compound & system & method & remark & segregation energy from a substitutional site in bulk Cu (negative if bound) [eV] \\
\hline
fcc Cu Σ27(115)[1$\bar{1}$0] symmetric tilt grain boundary with a solute Zn atom & solute swapped for a Cu atom 1.4 Å from the plane of the boundary, one per 1.00 nm² of boundary area & DFT (r2SCAN) & this method missed its lab check & 0.01 \\
Pt at the Cu(111)/TaN(0001) coincidence interface with Ta-terminated WC-type TaN & solute on the most open Cu site, one per 0.66 nm², 4:3 cell match, 30° rotation, TaN strain -0.6% and -0.6% & DFT (r2SCAN) & not checked against measurements; an idealized interface, with no sites tried inside the TaN & -0.39 \\